Crystal, Case, Theory, Remark, Result
vacuum-separated ZrO2 (-111) slab containing 5 cation layers and constructed from the monoclinic structure (space group P21/c), "double-sided H2O adsorption, 1 per side per 44 Å² cell", r²SCAN on r²SCAN+rVV10 geometries, not checked against measurements, energy relative to the bulk monoclinic (P21/c) phase and free H2O at 0 K 177.0 meV per cation
freestanding (011)-oriented antipolar Pbca HfO2 thin film with a thickness of 8 cation layers, "H2O adsorbed on both surfaces at 3 per 72 Å² each, indexed to lattice parameters 10.0, 5.2 and 5.0 Å", LDA on r²SCAN+rVV10 geometries, not checked against measurements, energy relative to the bulk monoclinic (P21/c) phase and free H2O at 0 K 173.9 meV per cation; energy of the crystal that it was cut from relative to the bulk monoclinic (P21/c) phase 28.9 meV per cation
vacuum-separated Hf0.5Zr0.5O2 (-101) slab containing 8 cation layers and constructed from the monoclinic structure (space group P21/c), "Hf planes alternating with Zr planes, H2O coverage: 1 per 35 Å² cell on each face", r²SCAN+rVV10, not checked against measurements, energy relative to the bulk monoclinic (P21/c) phase and free H2O at 0 K 247.9 meV per cation